Calculated properties

[r²SCAN] Ta2Co2GaAs in I-42d, #122, (102) facet, ISPIN = 1: surface energy per unit area = 2.65 J/m²
[r²SCAN] Ag15Cd8ZnAlGe7Se32 in P1, #1, (011) facet: surface energy per unit area = 0.35 J/m²
[r²SCAN] Pt27Cu5 in Cmmm, #65, (021) facet: surface energy per unit area = 1.70 J/m²
[r2SCAN+rVV10] InTe3 in P4/nmm, #129, (114) facet: surface energy per unit area = 0.34 J/m²
[r²SCAN] Ta3Co20B6 in Fm-3m, #225, (100) facet: surface energy per unit area = 3.07 J/m²
[r²SCAN] HfSeS in P-3m1, #164, (0001) facet: surface energy per unit area = 0.04 J/m²
[r²SCAN] HfZr4Ge3 in I4/mcm, (411) surface: surface energy per unit area = 1.85 J/m²
[r²SCAN] Sr3Pb2SnTe6 in C2/m, (130) surface: surface energy per unit area = 0.35 J/m²
[r²SCAN] Ca7Cu8NiO16 in Pmm2, #25, (011) facet: surface energy per unit area = 1.07 J/m²
[r2SCAN+rVV10] Mg2MnN2 in C2/m, #12, (20-1) facet: surface energy per unit area = 1.08 J/m²
[r²SCAN] LaTiTaO6 in P312, #149, (11-22) facet: surface energy per unit area = 0.96 J/m²
[r²SCAN] TlMgB5O10 in P21/c, (10-2) surface: surface energy per unit area = 0.94 J/m²